Computed values

| Crystal | Case | Theory | Remark | Result | expt. |
|---|---|---|---|---|---|
| Cr(110)/Si₂N₂O(010) | - | r²SCAN+rVV10 | this method failed its lab check | work of separation 2.97 J/m²; work of adhesion (at most twice the metal's surface energy) 2.97 J/m²; contact angle 93 degrees | - |
| ZrN(100) [Fm3̄m]/AlInN₂(010) [Pmc2₁] [wurtzite (10-10)] interface | - | r²SCAN+rVV10 with HSE06 band edges | this method failed a lab check: a barrier's change between two metals on one substrate | electron barrier 0.60 eV; hole barrier 1.92 eV | - |
| SrTiO₃(110) [Pm3̄m]/AlGaAs₂(100) [P4̄m2] [zincblende (110)] | - | r²SCAN+rVV10 | - | work of separation 1.72 J/m²; shortest distance across 1.81 Å; interface dipole -1.64 eV | - |
| Cmcm ScSi(001) on Pnma YAlO3(001) | - | r²SCAN+rVV10 with HSE06 band edges | this method failed a lab check: a barrier's change between two metals on one substrate | electron barrier 2.86 eV; hole barrier 4.49 eV | - |
| a-SiO₂/largely crystalline HfO₂ stack with a dipole layer of 50% Ca/50% Ta oxide | - | r²SCAN with HSE06's opening | a learned potential made the glass | calculated slab gap 4.773 eV | - |
| BiOBr/SnSe₂ van der Waals heterostructure | - | r²SCAN+rVV10 with HSE06 band edges | this method failed a lab check: barrier for holes | hole barrier from the lower sheet into the upper 1.429 eV | - |
| C54-TiSi₂(111)//Si(001) interface, Zr on Ti site | areal density 1.12 × 10¹⁴ cm⁻² | DFT-HSE06 | an idealized interface; the same calculation in r2SCAN failed its lab check | segregation energy (from the interior of C54-TiSi2) -0.78 eV; shift of the electron barrier (doped less clean) -0.02 eV | - |
| AlInAs₂(112) [P4̄m2] [zincblende (110)]/AlGaAs₂(100) [P4̄m2] [zincblende (110)] junction, lattice match 3 | - | r²SCAN+rVV10 | not checked against measurements | valence offset (film less substrate) 0.13 eV; conduction offset (film less substrate) -0.11 eV | - |
| P63/mmc Hf(0001) on P21/m V2O5(001) | - | r²SCAN+rVV10 | this method failed a lab check: work of separation | work of separation 5.15 J/m² | - |
| largely disordered Al on amorphous Al2O3 with 7 O/nm² between them | - | DFT-r2SCAN | a learned potential made the glass; this method failed its lab check | effective work function 3.436 eV | - |
| Pb/ZnSe(001) contact | - | r²SCAN with HSE06 band edges | this method failed a lab check: a barrier's change between two contacts on one III–V crystal; this method failed a lab check: a barrier's change between two nitrides or other such compounds on Si or Ge | electron barrier 1.02 eV; hole barrier 1.27 eV | Pb on ZnSe: Schottky barrier for electrons = 1.15 eV (300 K, n-type, highest reported value) |
| LaMg(110) [Pm3̄m]/YCuO₂(112̄0) [P6₃/mmc] | - | r²SCAN+rVV10 | this method failed a lab check: work of separation | work of separation 1.57 J/m² | - |